| formula | space group | case | functional | result |
|---|---|---|---|---|
| Ba3AlO | Pm-3m | (110) surface, ending in half a plane of Ba over BaAlO | r2SCAN+rVV10 | local magnetic moment of the topmost Al atoms 0.29 Bohr magnetons |
| MnFeO(BO₃) | #62 | (010)-oriented surface, MnFeO(BO3)-terminated, with MnFeO(BO3) beneath | r2SCAN+U | local magnetic moment of the topmost Mn atoms 3.99 Bohr magnetons; local magnetic moment of the topmost Fe atoms 3.36 Bohr magnetons; local magnetic moment of the topmost O atoms 0.08 Bohr magnetons |